DFT results

orthorhombic Sn₃InAg₂ (Fmm2)
functional: PBEsol
remark: doubtful
formation energy referenced to the I4/mcm phases of AgIn₂ and AgSn₂: 0.434 meV per atom